1. wurtzite Al₀.₆₇Sc₀.₃₃N alloyed with Ca at 2.08% of the metal sites and O at 2.08% of the non-metal sites, fully relaxed Al₃₁Sc₁₆CaN₄₇O supercell, one special quasi-random structure: HSE06 (remark: this method missed its lab check) calculated E_gap (counting any defect levels) 4.66 eV
2. SrTiO₃ with the perovskite structure, (111) film coherently strained to SrNbO₃, space group Cc: DD-PBE0 on r2SCAN+rVV10 geometries (remark: not checked against measurements) calculated E_gap 3.76 eV
3. polar orthorhombic (Pca21) ZrO2 with Ga on 3.12% of the cation sites and F on 1.56% of the anion sites, stress-free, one quasi-random Zr31GaO63F cell: HSE06 (remark: not checked against measurements) calculated E_gap (counting any defect levels) 5.61 eV
4. P42/nmc-phase ZrO₂ whose cation sites are 6.25% Lu and whose O sites are 1.56% vacant, the vacancies compensating the dopant, coherent with the (111) plane of the polar phase at 0% biaxial strain, in its own most stable orientation, one SQS supercell (Zr₃₀Lu₂O₆₃): HSE06 on r2SCAN+rVV10 geometries (remark: not checked against measurements) calculated E_gap (counting any defect levels) 5.59 eV
5. Zn/Si co-substituted wurtzite Al₀.₆₇Sc₀.₃₃N with cation-site fractions of 8.33% Zn and 8.33% Si, fully relaxed Al₂₄Sc₁₆Si₄Zn₄N₄₈ supercell, one special quasi-random structure: PBEsol (remark: the same calculation in HSE06 missed its lab check) calculated E_gap (counting any defect levels) 2.41 eV
6. rock-salt AlN co-doped with 16.7 at.% Zn and 16.7 at.% Si (cation basis), fully relaxed Al₃₂Zn₈Si₈N₄₈ supercell, one special quasi-random structure: HSE06 on r2SCAN+rVV10 geometries (remark: this method missed its lab check) calculated E_gap (counting any defect levels) 4.25 eV
7. polar Pca2₁ phase of ZrO₂ with 3.12 cat.% La and F on 1.56% of anion sites, stress-free, single Zr₃₁LaO₆₃F special quasirandom structure, lowest-barrier path found without constraints for polarization reversal in 32 formula units: HSE06 on r2SCAN+rVV10 geometries calculated E_gap (at the transition state) 5.79 eV
8. 180° wall between polar domains on the (213̄0) plane of wurtzite BN, array of kinks spaced 2.5 cells apart on an IDB*, wall moves as the kinks move, -2% equibiaxial strain in the (0001) plane: r2SCAN+rVV10 (remark: not checked against measurements; small changes of the gap are unreliable) calculated E_gap (of a single domain, on the supercell's k-mesh) 5.57 eV, calculated E_gap (with the walls, on the supercell's k-mesh) 5.61 eV, valence band maximum relative to that of a single domain -0.01 eV, Ec − Ec(single domain) 0.03 eV
9. Si/Ti co-doped tetragonal HfO₂ (P42/nmc) with 3.12% Si and 3.12% Ti on the cation sites, fully relaxed Hf₃₀SiTiO₆₄ supercell, one special quasi-random structure: HSE06 (remark: not checked against measurements; the tetragonal cell is distorted, and is tetragonal only on average) calculated E_gap (counting any defect levels) 5.17 eV
10. ZrO₂:Ti (6.25 cat%) in the monoclinic P21/c phase, coherent with the (111) plane of the polar phase at +3% biaxial strain, in its own most stable orientation, one SQS supercell (Zr₃₀Ti₂O₆₄): HSE06 on r2SCAN+rVV10 geometries (remark: not checked against measurements) calculated E_gap (counting any defect levels) 4.81 eV
11. polar orthorhombic (Pca21) ZrO2 with Al on 6.25% of the cation sites and compensating vacancies on 1.56% of the O sites, (001) film at -1% biaxial strain, one quasi-random Zr30Al2O63 cell: HSE06 on r2SCAN+rVV10 geometries (remark: not checked against measurements) calculated E_gap (counting any defect levels) 5.19 eV
12. wurtzite Al₀.₆₇Sc₀.₃₃N:Be (18.8% of cation sites) with compensating N vacancies (6.25% of N sites), fully relaxed Al₂₃Sc₁₆Be₉N₄₅ supercell, one special quasi-random structure: HSE06 on r2SCAN+rVV10 geometries (remark: this method missed its lab check) calculated E_gap (counting any defect levels) 3.02 eV